DFT results

1. intermetallic Y2Pt6Al, (001) slab, thickness ≈ 12 Å, indices referred to the ordered cell, Au substituted for the outermost Pt: AM05 (remark: doubtful) density of states within about 0.2 eV of the Fermi energy 0.507 states/eV per atom
2. In4Al3As7 (indium aluminum arsenide) (Imm2), sulfur atom occupying an arsenic lattice site (S_As) (next to 3 Al and 1 In), 1-in-14 replacement: DFT (LDA) (remark: doubtful: it includes the strain energy of another functional's geometry) substitution energy -0.11 eV
3. intermetallic Y5Au4Al (P4/mmm): DFT-r2SCAN cell parameter a 3.593 Å, c lattice constant 17.95 Å, mass density 9.023 g cm⁻³, mean nearest-neighbor separation 3.094 Å, shortest nearest-neighbor distance 3.070 Å
4. Co5NiSe8 (cobalt nickel selenide) (I-4m2): DFT-r2SCAN density of states within about 0.4 eV of the Fermi energy 0.613 states/eV per atom
5. intermetallic Ni2AgCuIn2 (P3m1): TM (remark: doubtful: it includes the strain energy of another functional's geometry) formation energy from the elements -0.02 eV per atom
6. intermetallic LaScTiIr2 (I-4m2): vdW-DF (remark: doubtful: it includes the strain energy of another functional's geometry) formation energy from the elements -0.88 eV per atom
7. NbPtGe (niobium platinum germanide) (Pnma), (010) slab, 3.9 Å thick layer: r2SCAN+SOC E_vac − EF 4.43 eV
8. intermetallic Y3Pd (Pnma), (100) slab, 3.5 Å thick layer: mBEEF (remark: doubtful: it includes the strain energy of another functional's geometry) surface energy per unit area 1.12 J/m2